Computed values

Li$_{16}$Tl$_{15}$Zn$_{16}$PdS$_{32}$ [P1]; r2SCANh; calculated band gap: 1.9 eV
ordered Pb$_{2}$Hf$_{0.125}$Ti$_{0.875}$O$_{4}$ [Cm]; r2SCANh; calculated band gap: 3.5 eV